Simulation summary

wurtzite Al0.67Sc0.33N(0001) thin-film capacitor with its top and bottom Pt(111) electrodes shorted together, 8 cation planes thick, ordered alloy with zigzag chains of the rarer cation, fcc Pt strained to fit the film, abrupt single-domain model, with Hf in place of all the outermost cations at its top interface, polarized away from the top interface
functional: r2SCAN+rVV10
remark: not checked against measurements
out-of-plane electric field in the film (negative if it opposes the polarization): -3.3 MV/cm

a shorted capacitor of polar (Pca21) Hf0.5Zr0.5O2 (001) between N-ended TiN(111) electrodes, 10 cation planes thick, ordered alloy, rock-salt TiN strained to fit the film, abrupt single-domain model, polarization counted from cubic fluorite
functional: RPBE on r2SCAN+rVV10 geometries
remark: not checked against measurements; an electrode reconstructed
out-of-plane electric field in the film (negative if it opposes the polarization): 7.0 MV/cm